Simulation summary

1. KBeTiS3 (space group Cmcm): r2SCAN average Bader charge of K 0.84 e, average Bader charge of Be 1.67 e, average Bader charge of Ti 1.73 e, average Bader charge of S -1.41 e
2. TiZrCS (space group P$\bar{6}$m2): r2SCAN average Bader charge of Zr 1.79 e, average Bader charge of Ti 1.67 e, average Bader charge of C -2.11 e, average Bader charge of S -1.35 e
3. IrTl$_2$LiCl$_6$ (space group P$\bar{3}$m1): r2SCAN+rVV10 average Bader charge of Li 0.91 e, average Bader charge of Tl 0.79 e, average Bader charge of Ir 1.00 e, average Bader charge of Cl -0.58 e
4. Au$_2$CuTi$_2$ (space group C2/m): r2SCAN average Bader charge of Ti 1.34 e, average Bader charge of Cu -0.31 e, average Bader charge of Au -1.18 e